According to r²SCAN+rVV10, Si(nPr)Cl3 adsorbed on Si(100)-(2×1), with one Cl on each dimer atom (coverage 0.85 per nm², intact) has a shortest adsorbate-surface H(ads)···Cl(surf) contact (non-bonded) of 2.81 Å.